| formula | space group | case | functional | result |
|---|---|---|---|---|
| tetragonal Pd2 Pt1 V3 | P4/mmm, no. 123 | ε_[110] = +1.6%, uniaxial | HSE | density of states within about 0.2 eV of the Fermi level 0.535 states/eV per atom; energy relative to the unstrained cell 1.665 meV/atom; uniaxial stress, positive in tension 2.533 GPa |
| NiPt5Cu4 | P4/mmm | - | HSE | density of states within about 0.2 eV of the Fermi level 0.403 states/eV per atom; spin polarisation near the Fermi level -12.41 %; largest spin moment on one atom 1.383 μB |
| SrLaZn2Si2 | P-3m1 | - | GGA-PBEsol | density of states within about 0.2 eV of the Fermi level 0.428 states/eV per atom |
| monoclinic Al1 Cu1 Pt2 | P2/m, no. 10 | ε_[001] = +2%, uniaxial | GGA-PBEsol | density of states within about 0.2 eV of the Fermi level 0.498 states/eV per atom; mean Fermi velocity 5.078 10⁵ m/s; energy relative to the unstrained cell 2.204 meV/atom; uniaxial stress, positive in tension 2.812 GPa |
| monoclinic Ag1 Au1 Pd4 Sn4 | Pm, no. 6 | - | r²SCAN | density of states within about 0.2 eV of the Fermi level 0.325 states/eV per atom; shear modulus (Hill average) 25.82 GPa; Young's modulus (Hill average) 72.02 GPa; Poisson's ratio (Hill average) 0.395; longitudinal speed of sound in a polycrystal 3.798 km/s; transverse speed of sound in a polycrystal 1.585 km/s |
| tetragonal Hf4 In1 Pd5 | P4/mmm, no. 123 | - | r2SCAN+SOC | density of states within about 0.2 eV of the Fermi level 0.701 states/eV per atom |
| Ti2PdNiSi4 | Pm | - | HSE | density of states within about 0.2 eV of the Fermi level 0.241 states/eV per atom |
| orthorhombic Ni1 Sc3 | Cmcm, no. 63 | - | BLYP | density of states within about 0.2 eV of the Fermi level 1.490 states/eV per atom |
| orthorhombic Cu1 Ni1 Y1 | Pmma, no. 51 | -1% (100) biaxial strain | DFT-LDA | density of states within about 0.2 eV of the Fermi level 0.654 states/eV per atom; energy relative to the unstrained cell 1.092 meV/atom; mean in-plane stress, positive in tension -0.941 GPa |
| monoclinic Ge1 Si3 Ti3 Zr1 | Pm, no. 6 | - | vdW-DF-cx | density of states within about 0.2 eV of the Fermi level 0.379 states/eV per atom |
| γ′-NbCo$_3$ | - | ε_[001] = -1.6%, uniaxial | GGA-PBEsol | density of states within about 0.2 eV of the Fermi level 0.941 states/eV per atom; mean Fermi velocity 2.700 10⁵ m/s; energy relative to the unstrained cell 2.661 meV/atom; uniaxial stress, positive in tension -4.568 GPa |
| rhombohedral Be2 Se4 Sn3 Te1 | R3m, no. 160 | in the unit cell of Cd$_3$Be$_2$Se$_4$Te | HSE | density of states within about 0.2 eV of the Fermi level 0.205 states/eV per atom |
| Co4Pd3Ni3 | P3m1 | -2% uniaxial strain along [11-20] | GGA-PBEsol | density of states within about 0.2 eV of the Fermi level 1.145 states/eV per atom; spin polarisation near the Fermi level -67.35 %; largest spin moment on one atom 1.877 μB; energy relative to the unstrained cell 4.339 meV/atom; uniaxial stress, positive in tension -6.205 GPa |
| rhombohedral Fe1 K2 O6 Ru1 | R3m, no. 160 | -1.5% strain along [0001], no Poisson relaxation | OFR2 | density of states within about 0.2 eV of the Fermi level 0.272 states/eV per atom; spin polarisation near the Fermi level -12.13 %; largest spin moment on one atom 1.348 μB |
| tetragonal C2 Fe1 Y1 | P4/nmm, no. 129 | - | rVV10 | density of states within about 0.2 eV of the Fermi level 0.525 states/eV per atom; spin polarisation near the Fermi level -49.67 %; shear modulus (Hill average) 84.18 GPa; Young's modulus (Hill average) 216.5 GPa; elastic constant C11 270.6 GPa; elastic constant C12 147.0 GPa |
| orthorhombic Au1 Pd1 V1 | Pmmm, no. 47 | +2% strain along [001], no Poisson relaxation | r²SCAN | density of states within about 0.2 eV of the Fermi level 0.723 states/eV per atom; energy relative to the unstrained cell 5.321 meV/atom; uniaxial stress, positive in tension 5.600 GPa |
| rhombohedral Ge2 P2 Sr1 | R$\bar{3}$m, no. 166 | - | r2SCAN+rVV10 | density of states within about 0.2 eV of the Fermi level 0.046 states/eV per atom |
| rhombohedral H4 Sr1 Ti1 | R$\bar{3}$m, no. 166 | pressure: 4 GPa | GGA-PBEsol | density of states within about 0.2 eV of the Fermi level 0.339 states/eV per atom |
| rock-salt ThN | - | - | MS2 | density of states within about 0.2 eV of the Fermi level 0.460 states/eV per atom; mean Fermi velocity 7.487 10⁵ m/s |
| cubic Pd1 Te1 | Fm$\bar{3}$m, no. 225 | - | r²SCAN | density of states within about 0.2 eV of the Fermi level 0.573 states/eV per atom; mean Fermi velocity 10.06 10⁵ m/s; shear modulus (Hill average) 26.06 GPa; Young's modulus (Hill average) 72.09 GPa; energy relative to the P63/mmc structure 63.52 meV/atom; Poisson's ratio (Hill average) 0.383 |
| tetragonal Bi1 Pd6 Ta1 | P4/mmm, no. 123 | - | GGA-PBEsol | density of states within about 0.2 eV of the Fermi level 0.641 states/eV per atom; shear modulus (Hill average) 51.97 GPa; Young's modulus (Hill average) 142.0 GPa; elastic constant C11 247.8 GPa; elastic constant C12 153.9 GPa; elastic constant C13 140.6 GPa |
| Nb5Ni2 | I4/mmm | - | GGA-PBEsol | density of states within about 0.2 eV of the Fermi level 1.019 states/eV per atom; elastic constant C11 248.3 GPa; elastic constant C12 187.2 GPa; elastic constant C13 145.8 GPa; elastic constant C33 294.4 GPa; elastic constant C44 40.15 GPa |
| trigonal Hf1 S6 Sn1 W1 | P3m1, no. 156 | - | DFT-LDA | density of states within about 0.2 eV of the Fermi level 0.203 states/eV per atom |
| tetragonal Ge2 Ta1 V2 | P4/mbm, no. 127 | ε_[100] = +1%, uniaxial | DFT-LDA | density of states within about 0.2 eV of the Fermi level 0.801 states/eV per atom; energy relative to the unstrained cell -1.124 meV/atom; uniaxial stress, positive in tension -0.127 GPa |